First-principles data

## K2NaBP2 in C2/m
r²SCAN+rVV10 results
net spin moment: 0.00 μ_B/atom